bismuth copper iridium oxide Bi2CuIrO8 (space group No. 65)
functional: r2SCAN
bulk modulus K: 146 GPa

Y4ScCu5 intermetallic (space group No. 123)
functional: r2SCAN
C11: 129 GPa
C12: 52.8 GPa
C13: 52.1 GPa
C33: 133 GPa
C44: 37.3 GPa
C66: 41.2 GPa